Compound & Symmetry & Case & Method & Result \\
\hline
Mn2HfZr2S8 & C2/m & - & DFT (LDA) & density of states within about 0.4 eV of the Fermi energy 0.312 states/eV per atom; spin polarisation near the Fermi level -3.80 %; largest atomic spin magnetic moment 3.915 μ_B \\
Ru2Co3PtAl6 & P4/mmm & - & PBEsol+SOC & density of states within about 0.4 eV of the Fermi energy 0.551 states/eV per atom; largest atomic spin magnetic moment 0.252 μ_B; highest atom-resolved orbital moment m_L in absolute value 0.011 μ_B \\
Cu7Co & I4/mmm & - & DFT-PBEsol & density of states within about 0.4 eV of the Fermi energy 0.683 states/eV per atom; largest atomic spin magnetic moment 1.180 μ_B \\
La2Fe17 & R-3m & +2% biaxial strain in the (0001) plane & hybrid DFT (HSE06) & density of states within about 0.4 eV of the Fermi energy 0.445 states/eV per atom; spin polarisation near the Fermi level -42.58 %; largest atomic spin magnetic moment 3.045 μ_B \\